Simulation summary

Within r²SCAN molecular dynamics, the Al primary knock-on atom (PKA) in Al₂O₃ (corundum-type, 6-fold O coordination, 190-atom cell, T = 0 K, launched along [1 -0.12 -0.88 -0.05] at 38° to the vector to a bonded neighbor, aimed to pass 0.8 Å from the Al atom 2.7 Å ahead) is found to have a max. KE of any other atom (E_PKA = 35.7 eV) of 8.3 eV, a max. KE of any other atom (E_PKA = 42.8 eV) of 10.7 eV, a max. KE of any other atom (E_PKA = 51.4 eV) of 13.7 eV, a max. KE of any other atom (E_PKA = 61.6 eV) of 17.3 eV, a max. KE of any other atom (E_PKA = 74 eV) of 21.6 eV and a max. KE of any other atom (E_PKA = 81 eV) of 23.9 eV.